{"compound": "ThZr2GeO8", "space_group": "Cm", "method": "r2SCAN", "volumetric mass density [g/cm^3]": 6.95, "energy relative to the most stable decomposition products [meV atom⁻¹]": 38, "cohesive energy per atom [eV per atom]": 7.01}
{"compound": "Ca2AuO3", "space_group": "C2/m", "method": "an independent-particle absorption spectrum (r2SCAN, shifted to HSE06's gap)", "computed absorption onset offset E_onset − Eg [eV]": 0.10, "birefringence at a wavelength of 589 nm": 1.583, "refractive index n (λ = 589 nm)": 3.01}
{"compound": "Sc2TeSe", "space_group": "R3m", "method": "r2SCAN", "daylight transmittance at a film thickness of 10 nm [%]": 53, "−Re(ε)/Im(ε) at a wavelength of 633 nm": 0.05, "reflectance (633 nm) [%]": 38, "polarization contrast in reflectance at 633 nm [points]": 17, "CIELAB a* − b*": 3.0}
{"compound": "Cu2Ti2SnO8", "space_group": "C2/m", "method": "r2SCAN+U", "bulk elastic modulus [GPa]": 113}
{"compound": "Bi2PtAuO7", "space_group": "Imma", "method": "r2SCAN", "volumetric mass density [g/cm^3]": 10.50, "energy relative to the most stable decomposition products [meV atom⁻¹]": 119, "cohesive energy per atom [eV per atom]": 3.79, "density of states at the Fermi energy [per eV per atom]": 0.23}
{"compound": "Fe3Pd", "space_group": "Fm-3m", "method": "r2SCAN", "bulk elastic modulus [GPa]": 179}
{"compound": "Zr6CBr12", "space_group": "R-3", "method": "r2SCAN", "volume [Å³ per atom]": 27.2}
{"compound": "Cd8Te7Se", "space_group": "F-43m", "system": "(331) surface plane", "method": "r2SCAN+rVV10", "E_surf [J/m^2]": 0.47}
{"compound": "TbInF4", "space_group": "Cm", "method": "HSE06", "remark": "4f levels left out", "computed minimum direct energy gap [eV]": 3.66}
{"compound": "K2PtS2", "space_group": "Immm", "method": "r2SCAN+rVV10", "magnetic moment per atom [μB per atom]": 0.00}
{"compound": "Ti(SeO3)2", "space_group": "Pa-3", "method": "DD-r2SCANH with spin-orbit coupling", "computed band gap [eV]": 5.22}
{"compound": "Hf4Zr2Mo2ON", "space_group": "I4/mmm", "system": "(112) surface plane", "method": "r2SCAN", "E_surf [J/m^2]": 2.40}
{"compound": "In4Bi3", "space_group": "I-43d", "method": "r2SCAN", "bulk elastic modulus [GPa]": 46}
{"compound": "Hf2ReB2", "space_group": "P4/mbm", "method": "r2SCAN", "RMS Fermi velocity vF,rms [10⁵ m/s]": 6.01, "plasma frequency along the a axis [eV]": 3.00, "plasma energy along the b direction [eV]": 3.00, "c-axis plasma frequency [eV]": 5.41}
{"compound": "ThAl4C4", "space_group": "I4/m", "method": "r2SCAN", "ΔEf [eV per atom]": -0.33}
{"compound": "PtGeTe", "space_group": "Pca21", "method": "PBEsol", "magnetic moment per atom [μB per atom]": 0.00}